Calculated properties

Formula  System  Method  Remark  Gibbs energy of activation at 25 °C taken as the largest increase from the reactants or any preceding minimum [kJ mol⁻¹]
aqueous cleavage of the Si-O bond of SiF-O at a corner of the cube Si8O12, whose other corners bear H (a cluster model of SiO2) by HF2⁻  associative alternative to the lowest reaction path identified, at 1 M etchant with 3 more explicit waters  ωB97M-V/C-PCM//B3LYP-D4  this method missed its lab check  58.8